## cubic CoSe2 (space group Pa-3)
DFT (r2SCAN) results
remark: may be too low, without LO-TO splitting
highest lattice vibrational frequency: 247 cm^-1

## FeNbO₄ (iron orthoniobate) (space group C2/m)
r2SCAN+U results
highest lattice vibrational frequency: 992 cm^-1
highest LO phonon frequency at Γ: 985 cm^-1
average phonon frequency: 373 cm^-1
Debye temperature from the first moment of the phonon density of states: 716 K
widest gap in the phonon density of states: 0 cm^-1
E_ZPE: 69.4 meV/atom

## rock-salt KBr (space group Fm-3m)
r2SCAN+rVV10 results
highest lattice vibrational frequency: 169 cm^-1
highest LO phonon frequency at Γ: 169 cm^-1
average phonon frequency: 96 cm^-1
Debye temperature from the first moment of the phonon density of states: 184 K
widest gap in the phonon density of states: 10 cm^-1
E_ZPE: 17.9 meV/atom
measured: zone-centre LO phonon 165 cm⁻¹ (infrared reflectivity oscillator fit), Debye temperature 177 K (rock salt)

## ordered Ge₀.₅Si₀.₅ (space group P6̄m2)
DFT (r2SCAN) results
highest lattice vibrational frequency: 470 cm^-1
average phonon frequency: 263 cm^-1
Debye temperature from the first moment of the phonon density of states: 505 K
widest gap in the phonon density of states: 33 cm^-1
E_ZPE: 49.0 meV/atom
constant-volume specific heat capacity at 298 K: 0.424 J g⁻¹ K⁻¹

## Al₉Mn₃Si (space group P6₃/mmc)
DFT (r2SCAN) results
highest lattice vibrational frequency: 429 cm^-1
average phonon frequency: 259 cm^-1
Debye temperature from the first moment of the phonon density of states: 497 K
widest gap in the phonon density of states: 30 cm^-1
E_ZPE: 48.2 meV/atom
constant-volume specific heat capacity at 298 K: 0.650 J g⁻¹ K⁻¹

## FeCl₃ (iron(III) chloride) (space group P312)
r2SCAN+U+rVV10 results
highest lattice vibrational frequency: 346 cm^-1
average phonon frequency: 187 cm^-1
Debye temperature from the first moment of the phonon density of states: 359 K
widest gap in the phonon density of states: 0 cm^-1
E_ZPE: 34.8 meV/atom
constant-volume specific heat capacity at 298 K: 0.568 J g⁻¹ K⁻¹
measured: FeCl3 (R-3): Debye temperature 360 K (calorimetric, specific heat)

## AlO₄RbSi (space group Pna2₁)
DFT (r2SCAN) results
highest lattice vibrational frequency: 1170 cm^-1
highest LO phonon frequency at Γ: 1170 cm^-1
average phonon frequency: 451 cm^-1
Debye temperature from the first moment of the phonon density of states: 866 K
widest gap in the phonon density of states: 185 cm^-1
E_ZPE: 83.9 meV/atom

## CrFeIrO₆ (space group P3̄1c)
r2SCAN+U results
remark: may be too low, without LO-TO splitting
highest lattice vibrational frequency: 707 cm^-1

## Nd(OH)2Cl (space group P21/m)
DFT (r2SCAN) results
highest lattice vibrational frequency: 3770 cm^-1
highest LO phonon frequency at Γ: 3770 cm^-1
average phonon frequency: 725 cm^-1
Debye temperature from the first moment of the phonon density of states: 1391 K
widest gap in the phonon density of states: 2948 cm^-1
E_ZPE: 134.9 meV/atom

## K3VO(CO3)(O2)2 (space group Cm)
DFT (r2SCAN) results
highest lattice vibrational frequency: 1628 cm^-1
highest LO phonon frequency at Γ: 1628 cm^-1
average phonon frequency: 413 cm^-1
Debye temperature from the first moment of the phonon density of states: 792 K
widest gap in the phonon density of states: 290 cm^-1
E_ZPE: 76.8 meV/atom

## ekanite (Ca₂O₂₀Si₈Th)
DFT (r2SCAN) results
highest lattice vibrational frequency: 1298 cm^-1
highest LO phonon frequency at Γ: 1298 cm^-1
average phonon frequency: 500 cm^-1
Debye temperature from the first moment of the phonon density of states: 959 K
widest gap in the phonon density of states: 183 cm^-1
E_ZPE: 93.0 meV/atom

## AgBiF₄ (space group P4/mmm)
DFT (r2SCAN) results
highest lattice vibrational frequency: 422 cm^-1
average phonon frequency: 181 cm^-1
Debye temperature from the first moment of the phonon density of states: 348 K
widest gap in the phonon density of states: 0 cm^-1
E_ZPE: 33.7 meV/atom
constant-volume specific heat capacity at 298 K: 0.352 J g⁻¹ K⁻¹

## Ga₄O₈Si (space group C2/m)
DFT (r2SCAN) results
highest lattice vibrational frequency: 947 cm^-1
highest LO phonon frequency at Γ: 947 cm^-1
average phonon frequency: 428 cm^-1
Debye temperature from the first moment of the phonon density of states: 822 K
widest gap in the phonon density of states: 10 cm^-1
E_ZPE: 79.7 meV/atom

## Cu₂O₄Sb₂Se₂Zr (space group I4/mmm)
DFT (r2SCAN) results
remark: has imaginary modes; may be too low, without LO-TO splitting
highest lattice vibrational frequency: 613 cm^-1

## Am₂Ge₂O₇ (space group Fd3̄m)
DFT (r2SCAN) results
highest lattice vibrational frequency: 709 cm^-1
average phonon frequency: 348 cm^-1
Debye temperature from the first moment of the phonon density of states: 667 K
widest gap in the phonon density of states: 0 cm^-1
E_ZPE: 64.6 meV/atom
constant-volume specific heat capacity at 298 K: 0.286 J g⁻¹ K⁻¹

## C₅H₅BF₄KNO (space group Pbcm)
r2SCAN+rVV10 results
highest lattice vibrational frequency: 3541 cm^-1
highest LO phonon frequency at Γ: 3541 cm^-1
average phonon frequency: 891 cm^-1
Debye temperature from the first moment of the phonon density of states: 1708 K
widest gap in the phonon density of states: 1492 cm^-1
E_ZPE: 165.6 meV/atom